Calculated properties

compound & space group & case & functional & remark & result \\
\hline
C12H4Cl4S4 & P2_1/c & at 4 gigapascals & HSE06+D3(BJ) & - & effective mass of electrons 5.44 m₀ \\
KRuAlH6 & P312 & - & MACE-MPA-0 (machine-learned potential) & - & volume per atom 11 A^3/atom \\
CrPt2Ag & P4/mmm & - & HSE06 & - & volume per atom 15 A^3/atom \\
ordered Ta0.625Nb0.375 & P4/mmm & (001) in-plane biaxial strain of +1.5% & r2SCAN & doubtful & E_strain 6.987 meV atom⁻¹ \\
Ni2CuIn2 & P3m1 & - & PBEsol & - & volume per atom 16 A^3/atom \\
CdTa2O6 & P4_2/mnm & - & PBEsol & - & volume per atom 12 A^3/atom \\
defect chalcopyrite CdAl2Se4 & I-4 & - & GLLB-SC & - & effective mass of electrons 0.22 m₀ \\
TaWAl10 & P312 & - & HSE06 & - & formation energy per atom -0.2 eV atom⁻¹ \\